Computed values

monoclinic Ta₂Na₂O₅F₂ (Cm) by DFT (r2SCAN) -> calculated bandgap energy 3.9 eV
orthorhombic Ba₂NaO (Cmme) by phonons alone in PBEsol, at 300 K -> electron mean free path at room temperature 14.1 nm
monoclinic Ga₃AsS₃ (Pc) by hybrid DFT (HSE06) -> calculated bandgap energy 2.6 eV
NH4Cl (P-43m) by hybrid DFT (HSE06) -> calculated minimum vertical gap between the valence and conduction bands 6.59 eV